According to r²SCAN on r²SCAN+rVV10 geometries, a C atom (bonded to 3 H and O) of intact adsorbed MeOH on clean Rh(111) surface (coverage 1.01 per nm²) has a Bader charge of C (ground state) of 0.40 e, a Bader charge of C (with the core hole, counting its charge) of -0.65 e and an adsorbate's gain of Bader electrons with the core hole (which overstates the charge transfer) of 0.39.
According to HSE06 ΔSCF on r²SCAN+rVV10 geometries, a C atom (in C9H17HfN2O3; bonded to H, 2 C and Hf; C-C 1.42 to 1.52 Å, C-Hf 2.43 Å; one of 2 alike) of the adsorbed product of the step O-Hf(C5H5)(NMe2)2* + O3 → O-Hf(NMe2)2(C5H5O3)* (earlier: HfCp(NMe2)3 binds at O-H and loses NMe2 as HNMe2) on hydroxylated m-HfO$_2$(-111) slab with 2.3 singly coordinated and 2.3 bridge-bonded OH groups per nm² of surface (coverage 0.76 per nm²) (remark: not checked against measurements; the product may have lower forms) has a core-level C 1s binding-energy shift (relative to C bonded to H, 2 C and Hf in gaseous HfCp(NMe2)3) of -1.15 eV.
At the r²SCAN+rVV10//rev-vdW-DF2 level, the reaction cyclo[C(CH2CH3)CH2CH2CHCH]* → EtCpH* + H* on Al/Ni-terminated NiAl(110) (EtCpH: 1-ethylcyclopentadiene) (remark: the same calculation in rev-vdW-DF2 missed its lab check) shows an activation barrier from the adsorbed reactant of 0.63 eV.
According to r²SCAN ΔSCF on r²SCAN+rVV10 geometries, a surface Ru atom (bonded to 2 H and 9 Ru, and to Mo of the adsorbate; 0.7 Å above the adsorbate-free surface's top heavy atom) beside reacted Mo(NMe2)4 (turned into C8H25MoN4 (with H from the slab, on Ru)) on Ru(0001), with a full layer of H in fcc hollows (coverage 0.99 per nm²) (remark: its lab check passed, but had no case like this; other products may be lower) has a core-level Ru 3d5/2 binding energy (from the Fermi level, calibrated to one measured line) of 280.01 eV, a core-level Ru 3d5/2 binding-energy shift (relative to the substrate's own line) of 0.02 eV, an initial-state part of the Ru 3d5/2 shift (relative to the substrate's own line) of -0.23 eV and a final-state (screening) part of the Ru 3d5/2 shift (relative to the substrate's own line) of 0.25 eV.
At the scalar-relativistic r²SCAN level, an isolated neutral Ge–Ag atom pair (lowest electronic state found, the interaction energy over the bare nuclei's repulsion) (remark: not checked against measurements) shows a screening function (0.3 Å apart) of 0.129, a screening function (0.35 Å apart) of 0.101, a screening function (0.4 Å apart) of 0.0805, a screening function (0.45 Å apart) of 0.0651, a screening function (0.5 Å apart) of 0.0515 and a screening function (0.6 Å apart) of 0.0330.
According to r²SCAN+rVV10, the band of the rock of SiH3 bonded to Si (mixed with the motion of the slab's own bonds; 4 modes per cell) at the reacting site after the step Si2H6(g) → SiH3* + SiH3* (at the two atoms of one dimer (bare Si and bare Si)) on otherwise H-covered Si(001)-2×1 (2.4 nm² cell) (remark: the product may have lower forms) has a harmonic wavenumber (intensity-weighted mean) of 522 cm-1 and a harmonic wavenumber with D in place of H of 413 cm-1.
At the rev-vdW-DF2 level, an ordered monolayer of the thiol C4H10S (R-SH → RS* + H*, R = butyl, H* on a surface anion) on bare monoclinic WO$_3$(001) substrate (3.69 molecules per nm², 2 per cell) (remark: this kind of calculation missed its lab check; such tilts were far too large; protons moved, so the layer isn't quite the equation's product) shows a mean tilt of the tails from the surface normal of 34.5 degrees.
According to r2SCAN, tantalum at the Σ5 (210)[001] symmetric tilt grain boundary in bcc molybdenum (substituting on the most open Mo site, one solute atom per 0.89 nm²) (remark: this method missed its lab check) has a segregation energy from a substitutional site in bulk Mo (negative if bound) of -0.13 eV.
According to r2SCAN, an O atom (bonded to 1 In and 2 Ga; 3.54 Å from the defect) at an O vacancy (charge +2; the missing O was bonded to 2 Ga and 1 Zn; nearest metals Ga at 1.8 Å, Ga at 2.0 Å, Zn at 2.3 Å, Zn at 3.0 Å and Zn at 3.7 Å) in a-InGaZnO$_4$ at a low density of 5.24 g/cm³ (remark: not checked against measurements; a learned potential made the glass; includes a lasting rearrangement of the glass; without the cell's charged background, about 0.2 eV higher per unit of positive charge; with the core hole its sign may differ) has an initial-state O 1s binding-energy shift (relative to its element's mean in the defect-free film) of 0.33 eV and an initial-state O 1s binding-energy shift (relative to the same atom without the defect) of -0.15 eV.
At the r2SCAN level, C in an interstitial site at the coincidence boundary between WSi$_2$(110) (tetragonal) and SiC(111) (3C polytype, Si-terminated) (most stable interstitial site, one solute atom per 0.71 nm², matched at 4:9 surface cells, rotated by 0.2°, SiC strained by -1.7% and -2.5%) (remark: not checked against measurements; an idealized interface, with no sites tried inside the SiC) shows a segregation energy from an interstitial site in bulk WSi2 (negative if bound) of -4.72 eV.
According to LC-ωPBE-D3(BJ)/SMD//B3LYP-D4, the aqueous cleavage of the Hf-O bond of Hf(OH)3-OAl(OH)2(H2O) (a cluster model of doped or mixed HfO2) by H3PO4 (3 further explicit waters, etchant at 1 mol/L, a path on which the metal first binds the new group) (remark: this method missed its lab check; includes the metal's uptake of water; the metal may hold too few waters; forms with a further bridge, which can be much lower, were left out) has a Gibbs energy of the reactant complex relative to the separated reactants (25 °C) of -33.5 kJ/mol, a Gibbs energy of the first intermediate relative to the separated reactants (with the bond whole and a new group other than water on the metal, 25 °C) of -74.5 kJ/mol, a Gibbs energy of the second transition state relative to the separated reactants (H transfer, 25 °C) of -53.5 kJ/mol, a Gibbs energy of the second intermediate relative to the separated reactants (with the bond whole and a new group other than water on the metal, 25 °C) of -123.4 kJ/mol, a Gibbs energy of the third transition state relative to the separated reactants (Hf-O breaks, 25 °C) of -61.7 kJ/mol and a Gibbs energy of the product complex relative to the separated reactants (25 °C) of -68.3 kJ/mol.
At the optB88-vdW//PBE0-D3(BJ) level, the gas-phase reaction CF3CHO → CF3CO + H (remark: not checked against measurements) shows a reaction enthalpy at 298 K of 375.5 kJ/mol.
At the rev-vdW-DF2//r²SCAN+rVV10 level, the reaction HfCp2Me2 → Hf(C5H5)2Me* + Me* (HfCp2Me2 = bis(cyclopentadienyl)dimethylhafnium) on amorphous MoO3 with 4.1 OH per nm² (a model of molybdenum's native oxide) (1.46 nm² cell) (remark: not checked against measurements; one patch of a glass that a learned potential made) shows a reaction energy (from the separated reactants to the adsorbed products) of -1.88 eV.
According to HISS, interstitial O in amorphous In-Ga oxide (In:Ga = 1:1) (at a site where it rests at charge 0 as a peroxide ion, with O bonded to Ga at 1.93 Å, and O bonded to Ga at 1.87 Å, Ga at 1.91 Å) (remark: a learned potential made the glass; not checked against measurements, and a related check on crystals missed; one site in one model) has a transition level below conduction band (0/-2) of 1.34 eV and a transition level above valence band (0/-2) of 2.27 eV.
At the ωB97X-D3(BJ) level, gaseous MoF2Cl4⁻ (doublet, anion of: tetrachlorodifluoromolybdenum) shows a zero-point energy of 0.263 eV, a lowest harmonic wavenumber of 80 cm-1 and a highest harmonic wavenumber of 689 cm-1.
According to HSE06, V_O–N complex near the a-Al$_2$O$_3$/a-InGa$_3$Zn$_2$O$_8$ interface (0.4 Å into the amorphous Al2O3 from interface 2) (remark: one site in one model) has a net spin moment (charge state -1) of 0.00 μB, a length of the N atom's shortest bond, to Al (charge state -1) of 1.803 Å and an intrinsic atomic orbital (IAO) charge of the N atom (charge state -1) of -1.06 e.
According to LDA on r²SCAN+rVV10 geometries, Mg substituting for Al at the 180° domain wall on (10-10) in wurtzite AlN (the zigzag inversion boundary IDB*, at +2% biaxial strain across the polar axis, charge -1, one defect per 93 Å² of wall, wall moving held flat) (remark: not checked against measurements; uncorrected for its images' field, which can attract the wall) has a barrier for the wall to step through the defect (easier direction) of 2.231 eV, a barrier for the wall to step through the defect (harder direction) of 2.440 eV, a highest overall climb for the wall to pass the defect (easier direction) of 2.499 eV and a highest overall climb for the wall to pass the defect (harder direction) of 2.516 eV.
According to r²SCAN on HSE06 geometries, the Ti$_\text{Si}$–H$_\text{i}$ complex in β-N$_4$Si$_3$ (charge 0, spin 1/2, about Cs symmetry, nucleus: Ti with 5 N at 1.91 to 2.54 Å and 1 H at 2.32 Å, part of the defect and with the most spin) (remark: transition-metal guests' couplings missed their lab check; the orbital term is left out, and may be large; in a test radical the isotropic part was over 25% off the all-electron value) has an axial ⁴⁷Ti hyperfine coupling b (A∥ = a + 2b) of 11.9 MHz.
At the RPBE at r²SCAN's lattice level, H$_\text{i}$ in α-Al$_2$O$_3$ (charge +1, C1 symmetry) shows a bond length H-O (at the defect) of 1.007 Å and a distance H···O (to the nearest acceptor that the defect's H faces) of 1.706 Å.
According to r²SCAN+rVV10, F-adsorbed monolayer MoS$_2$ at a coverage of 5.7 F nm⁻² (1.40 nm² cell) (remark: a rebuilt layer, which a real surface needn't reach; from a provisional projection; its electronic state is in doubt) has a mean ICOHP of the intact back bonds to S before the modification (lifted surface Mo bonded to 5 F of the added atoms) of -3.46 eV and a mean ICOHP of the intact back bonds to S after the modification (lifted surface Mo bonded to 5 F of the added atoms) of -1.79 eV.
According to r2SCAN, an In atom (bonded to 4 O and 1 H; to 5 O without the defect; 1.60 Å from the defect) at an O vacancy holding one H (charge +1; as H on metal; the missing O was bonded to 3 In; nearest metals In at 1.6 Å, In at 2.2 Å, In at 2.4 Å, In at 3.1 Å and In at 3.8 Å) in amorphous In$_2$O$_3$ (a-In$_2$O$_3$) (remark: such values missed their lab check, which had only other elements; a learned potential made the glass; includes a lasting rearrangement of the glass) has a quadrupole coupling C_Q of ¹¹⁵In of 220 MHz and a field-gradient asymmetry η of 0.80.
According to ωB97M-V//r²SCAN+rVV10, adsorbed NH on amorphous SiO$_2$ at an OH coverage of 4.1 groups per nm² (coverage 0.69 per nm², reacted: NH2 (with H from the surface, on O)) (remark: the same calculation in r2SCAN+rVV10 missed its lab check; one small patch, and a learned potential made the glass; the surface is metastable, as it has a lower form; other products may be lower) has a reactive adsorption energy from the gas (negative if exothermic) of -2.02 eV.
According to rev-vdW-DF2 with HSE06 band edges, Cr on Al's site in wurtzite AlN in P63mc (with the pure elements as reservoirs) (remark: not checked against measurements) has a formation energy with Fermi level in mid gap of 3.37 eV and a most stable charge with Fermi level in mid gap of 1 e.
According to ωB97M-V//ωB97X-D3(BJ), gaseous VH2⁻ (anion of: vanadium dihydride) has a ground-state spin multiplicity of 5.
At the r²SCAN+rVV10//rev-vdW-DF2 level, CHCHCHCHCO* + O* → CCHCHCHCO* + OH* on Co(0001) (remark: not checked against measurements; its magnetic state may differ from rev-vdW-DF2's) shows a reaction energy (each species adsorbed separately) of 0.07 eV.
According to r²SCAN+rVV10, a shorted capacitor of wurtzite Al0.75Sc0.25N (0001) between Ti-ended TiB2(0001) electrodes (8 cation planes thick, ordered alloy with zigzag chains of the rarer cation, AlB2-type TiB2 strained to fit the film, abrupt single-domain model, at the interface that the polarization points toward) (remark: not checked against measurements; the electrode is strained by up to 6.8%) has an areal density of contacts from the film's N to the electrode's Ti of 2.8 per nm², a shortest length of contacts from the film's N to the electrode's Ti of 2.56 Å, a mean length of contacts from the film's N to the electrode's Ti of 2.56 Å, an areal density of contacts from the film's Al to the electrode's Ti of 25.1 per nm², a shortest length of contacts from the film's Al to the electrode's Ti of 2.82 Å and a mean length of contacts from the film's Al to the electrode's Ti of 2.85 Å.
At the ωB97M-V//ωB97X-D3(BJ) level, the gas-phase dissociation IrCp(CO)(SMe2)⁻ (in loosely held pieces) → IrCp(SMe2)⁻ + CO (remark: not checked against measurements; the ion is at best metastable; a dipole-bound anion wouldn't show in this basis) shows a dissociation energy at 0 K of 2.07 eV.
According to ωB97M-V//ωB97X-D3(BJ), the gas-phase dissociative electron attachment e⁻ + IrMeCl3 → IrMeCl2 + Cl⁻ (remark: not checked against measurements) has a thermochemical threshold energy at 0 K of -1.25 eV.
According to transition-state theory on optB88-vdW//r²SCAN+rVV10, MoF6 adsorbed on a full inhibitor layer of pyridine (bound by pyridine → C5H4N* + ½ H2; 4.7 per nm²), less one molecule per cell, on clean W(110) surface (1.48 nm² cell, gas at 10 Pa) (remark: not checked against measurements; it binds more strongly between the inhibitors; the adsorbed precursor is ionized, so this holds only at about one per cell; with estimated vibrations) has a log10 of the equilibrium fractional coverage by the intact molecule, ignoring reactions (400 °C) of 0.0.
At the rev-vdW-DF2 level, adsorbed BN on the Si-terminated (011) facet of IrSi (axes chosen so that b < a < c) (remark: this method missed its lab check) shows a formation energy (against BH3(g), NH3(g) and H2(g)) of -0.80 eV.
According to harmonic transition-state theory on RPBE//rev-vdW-DF2, the elementary step CH$_3$C(CH$_2$)C(CH$_2$)CH$_2$* + * → CH$_3$C(CH)C(CH$_2$)CH$_2$* + H* on RuAl(100) with Al termination has a log10 of the forward rate constant in s⁻¹ (200 °C) of 0.2, a log10 of the forward rate constant in s⁻¹ (300 °C) of 2.5, a log10 of the forward rate constant in s⁻¹ (400 °C) of 4.1 and a log10 of the backward rate constant in s⁻¹ (300 °C, per site at unit coverages) of 3.9.
At the ωB97M-V/C-PCM//B3LYP-D4 level, the aqueous cleavage of the Si-O bond of Si(CH2SiH3)(OH)2-OSiH3 (a cluster model of a low-k film or a silane's monolayer) by HF2⁻ (3 further explicit waters, etchant at 1 mol/L, associative path) (remark: this method missed its lab check) shows a Gibbs energy of the reactant complex relative to the separated reactants (25 °C) of 10.1 kJ/mol, a Gibbs energy of the first transition state relative to the separated reactants (Si-F forms and H transfer, 25 °C) of 64.1 kJ/mol, a Gibbs energy of the first intermediate relative to the separated reactants (adduct, 25 °C) of 38.0 kJ/mol, a Gibbs energy of the second transition state relative to the separated reactants (3 H transfers, 25 °C) of 87.2 kJ/mol, a Gibbs energy of the second intermediate relative to the separated reactants (adduct, 25 °C) of 44.6 kJ/mol and a Gibbs energy of the third transition state relative to the separated reactants (Si-O breaks and H transfer, 25 °C) of 51.6 kJ/mol.